{"compound": "clean (111) surface of aluminum", "system": "surface Al atom (bonded to 6 Al, and to W of the adsorbate; level with the adsorbate-free surface's top heavy atom) beside the adsorbed product of the step WCl4* → WCl3* + Cl* (earlier: WCl5 dissociates at its bond to Cl), coverage 0.91 × 10¹⁴ cm⁻²", "method": "PBEsol ΔSCF on r²SCAN+rVV10 geometries", "remark": "its lab check passed, but had no case like this; the product may have lower forms", "Al 2p3/2 core-level binding energy relative to E_F (calibrated against one experimental peak) [eV]": 72.50, "XPS chemical shift of Al 2p3/2 from the substrate component [eV]": -0.14}
{"compound": "monoclinic HfO2", "space_group": "P21/c", "system": "Ca on Hf's site next to Nb on Hf's site, in its lowest form at each charge", "method": "DD-r²SCAN", "remark": "the pair may not be bound; not checked against measurements", "relaxation volume of the defect with charge -3, electron chemical potential at the VBM [Å^3]": 14.4, "charge-state -3 relaxation volume, Fermi level pinned to the conduction band edge [Å^3]": 10.6}